We ran BEEF-vdW on a substitutional nickel impurity at the manganese site (Ni(Mn)) (site 1 of 2) in Ti3Mn2 (P4/mmm) (1 in every 16 substituted) (remark: doubtful: it includes the strain energy of another functional's geometry) and found that its energy of substitution is -0.6 eV.
We ran AM05 on a substitutional lead impurity at the germanium site (Pb(Ge)) in LaPtGeSi (P21/m) (1 in every 8 substituted) (remark: doubtful: it includes the strain energy of another functional's geometry) and found that its energy of substitution is 1.2 eV.